Computed values

Q: What does HISS give for a Si dangling bond (backed by three C) with added O near the interface of nitrided SiO2 on the polar faces of 4H-SiC (0.7 Å into the 4H-SiC from interface 1, the Si face, (0001), of 4H-SiC against nitrided SiO2) (remark: one site in one model; shallow levels aren't counted; a lower structure may be missing; the passivant also bonds to other atoms; a nearby site is lower; a lower state of another sort isn't counted)?
A: The favoured charge state with the Fermi energy at the 4H-SiC VBM is 1 e and the stable charge state for E_F at the 4H-SiC conduction band minimum is -1 e.